{"formula": "Al1 In1 Pd2", "sg": "No. 123", "xc": "DFT-PBEsol", "ΔHf [eV per atom]": -0.72}
{"formula": "(001)-oriented pyrite-type SiN₂ surface", "case": "6.7 Å film", "xc": "DFT-PBEsol", "electron affinity [eV]": 2.71}
{"formula": "(001)-oriented In1 N1 Sc2 surface", "sg": "No. 63", "case": "9.0 Å film", "xc": "DFT-r2SCAN", "avg. NN distance rNN [Å]": 2.368, "vertical distance between the film's topmost and bottommost nuclei [Å]": 7.456, "closest atom–atom distance [Å]": 2.142}
{"formula": "C4 Hf1 Si2 Ta1", "sg": "No. 156", "case": "nitrogen incorporated on the carbon sublattice (next to 3 Hf and 1 Ta), 25% N", "xc": "DFT-r2SCAN", "cell parameter a [Å]": 3.236, "cell length c [Å]": 10.96, "mean dopant-site bond length (CN = 4) [Å]": 2.053, "relative change in mean atomic volume [%]": -1.841}
{"formula": "Pt5 Sb1 Sn1", "sg": "No. 123", "case": "lead incorporated on the antimony sublattice, 1 in 4", "xc": "DFT-r2SCAN", "substitution energy [eV]": 0.73}
{"formula": "BeHg2Te3", "sg": "Cmc21", "case": "(100) surface, 13.1 Å film", "xc": "DFT-r2SCAN", "electron affinity [eV]": 3.82}
{"formula": "Hf2 Mg1 Ni9", "sg": "No. 123", "xc": "DFT-PBEsol", "cell parameter a [Å]": 3.662, "cell length c [Å]": 10.89}
{"formula": "Mn1 Ni3 Sn8", "sg": "No. 89", "xc": "BEEF-vdW", "remark": "doubtful: it includes the strain energy of another functional's geometry", "ΔHf [eV per atom]": -0.06}
{"formula": "(110)-oriented Rh1 Sb1 Y1 surface", "sg": "No. 216", "case": "6.9 Å film", "xc": "AM05", "work function φ [eV]": 3.19}
{"formula": "Mg6W3O14N", "sg": "P1", "case": "far pair", "xc": "vdW-DF2", "total spin moment ms of the cell [Bohr magnetons]": 2, "maximum local spin moment [Bohr magnetons]": 0.507}
{"formula": "Ga1 La4 Sn3", "sg": "No. 25", "xc": "WC", "electronic density of states near the Fermi level (within about 0.4 eV) [states/eV per atom]": 0.857}
{"formula": "Ni3 Pd8 Pt1", "sg": "No. 1", "xc": "SevenNet-l3i5 (machine-learned potential)", "ΔHf [eV per atom]": 0.04}
{"formula": "Mg4Sc5Au", "sg": "P4/mmm", "case": "neutral Sc vacancy (site 1 of 3), 40-atom cell", "xc": "SOGGA", "electronic density of states near the Fermi level (within about 0.4 eV) [states/eV per atom]": 1.091}
{"formula": "Rb2PdSSe", "sg": "Cmc21", "xc": "DFT-HSE06", "calculated widest DOS gap near the Fermi level EF [eV]": 2.119, "calculated energy separation between the highest filled and lowest empty states [eV]": 2.119}
{"formula": "(112̄0)-oriented As1 Pt1 Sr1 surface", "sg": "No. 187", "case": "4.3 Å film", "xc": "DFT-HSE06", "remark": "doubtful", "electronic density of states near the Fermi level (within about 0.2 eV) [states/eV per atom]": 0.506}
{"formula": "(010)-oriented Mo2 Nb3 W1 surface", "sg": "No. 8", "case": "9.6 Å film", "xc": "optB88-vdW", "remark": "doubtful: it includes the strain energy of another functional's geometry", "surface energy γ [J m-2]": 3.28}